lithium sulfide LiS₈ (Cm, #8) by HSE (remark: doubtful: it includes the strain energy of another functional's geometry) => energy of formation 0.02 eV per atom
Al8PAs5Sb2 (R3m), +1% biaxial strain in the (11-20) plane, other dimensions held by GGA-PBEsol (remark: doubtful) => mean electron mass 0.34 electron masses
TiRhCoPb (F-43m) by GGA-PBEsol (remark: not the ground state) => volume 15.3 Å³ per atom
C₆H₂B₂Cl₂Se₄ (P1̄, #2) by HSE06+D3(BJ) => mean electron mass 1.19 electron masses